Simulation summary

ordered Ta0.5Nb0.5P (space group P-6m2, No. 187), at 8 GPa / PBE / wavenumber of the lowest-lying optical phonon at the Brillouin zone centre (negative if imaginary): 191.7 cm^-1
ordered In0.25Ga0.75N (space group Pm, No. 6), -1% uniaxial strain along [010] / PBE / wavenumber of the lowest-lying optical phonon at the Brillouin zone centre (negative if imaginary): 101.1 cm^-1